DFT results

kagome Fe<sub>3</sub>Sn<sub>2</sub> (space group R-3m, rhombohedral), (10-11) face by r2SCAN+rVV10 => vacuum work function 4.63 eV